Computed values

natrite (soda ash) by revPBE+D3(BJ) (remark: doubtful) -> orientationally averaged effective hole mass (harmonic average) 3.024 m_e
Sc3In3GaN7 (No. 160), biaxial ε∥ = +2.25%, (0001) plane by GGA-PBEsol -> orientationally averaged effective hole mass (harmonic average) 0.473 m_e, average in-plane normal stress (+ tensile, − compressive) 9.214 GPa
cubic BaTiO3 (Pm-3m), +1.2% biaxial strain in the (001) plane by SCAN (remark: doubtful) -> orientationally averaged effective hole mass (harmonic average) 1.218 m_e
ScGa2Al2N5 (No. 1) by GGA-PBE -> orientationally averaged effective hole mass (harmonic average) 0.571 m_e, relative energy vs. C2/m ordering 11.26 meV/atom